Simulation summary

[HSE06 hybrid DFT] BeZn₃S₄ [I-42m, No. 121]: computed band gap E_g = 3.92 eV
[Boltzmann equation in the hybrid HSE06] MgCu₂SiTe₄ [I-42m, No. 121], temperature: 300: direction-averaged lattice thermal conductivity κ_lat at 300 K from the HSE06 phonon BTE = 5.46 W/(m K), lowest directional lattice thermal conductivity at 300 K from the Boltzmann transport equation with HSE06 = 4.82 W/(m K), max-to-min anisotropy ratio of the phonon thermal conductivity at 300 K from HSE06 BTE calculations = 1.20, mean frequency-normalised phonon linewidth at 300 K from HSE06 Boltzmann transport = 1.27 %, proportion of lattice thermal conductivity due to interband phonon tunnelling at 300 K (Boltzmann transport, HSE06) = 1.40 %
[r2SCAN+rVV10] ordered Mg₀.₅Hg₀.₅Te [R3m, No. 160]: ρ_calc = 5.86 g/cm^3, formation energy ΔE_cp relative to the most competing phases = 11 meV/atom, atomization energy per atom = 2.48 eV/atom
[strained cells' levels (r2SCAN, without spin-orbit coupling)] Sc₃LaSe₆ [P2₁/m, No. 11]: electron DP constant = 2.4 eV
[r2SCAN+rVV10] luzonite-type In₀.₂₅Ga₀.₇₅As(310): surface formation energy = 0.93 J m-2
[r2SCAN meta-GGA] Rh₂YSi [P6₃/mmc, No. 194]: ρ_calc = 8.11 g/cm^3, formation energy ΔE_cp relative to the most competing phases = 21 meV/atom, atomization energy per atom = 5.99 eV/atom, DOS at the Fermi level = 0.34 per eV per atom
[r2SCAN meta-GGA] Tl₃Tb₅(321) [I4/mcm, No. 140]: surface formation energy = 1.09 J m-2
[r2SCAN meta-GGA] ReCrBaO₆ [P312, No. 149]: formation energy from the elements = -2.36 eV/atom